Calculated properties

1. an O vacancy near the interface of SiO2 on Si(111), 4.5 Å into the amorphous SiO2 from interface 1, at a site bonded to 2 Si: hybrid DFT (HSE06) (remark: one site in one model; one charge is only metastable; this method missed its lab check) E_t − E_v (+2/0), a-SiO2 2.32 eV, CTL (+2/0) depth below the a-SiO2 CBM 5.15 eV, energy of the +1/0 charge transition level above the valence-band maximum of silicon -1.85 eV, separation of the Si conduction-band bottom from the +1/0 charge-state transition level, E_CBM − ε 2.98 eV, E_t − E_v (+1/0), a-SiO2 1.70 eV, CTL (+1/0) depth below the a-SiO2 CBM 5.77 eV
2. silicon substituted for carbon near the interface of SiO2 with the (1-100) face of 4H-SiC, a-SiO2 side, 0.2 Å from interface 2, local coordination 1 O + 3 Si: hybrid DFT (HSE06) (remark: one site in one model; its depth differs with its charge; this method missed its lab check) E_t − E_v (+1/0), a-SiO2 3.08 eV, CTL (+1/0) depth below the a-SiO2 CBM 4.39 eV